Computed values

compound; space group; method; E_f [eV atom⁻¹]; expt.
Fe5Si; Cmmm; r2SCAN meta-GGA; -0.13; -
AuCu; I41/amd; SevenNet-l3i5 (machine-learned potential); -0.02; AuCu (phase not stated): formation enthalpy = -4.46 kcal/mol, or -0.0967 eV/atom (298.15 K)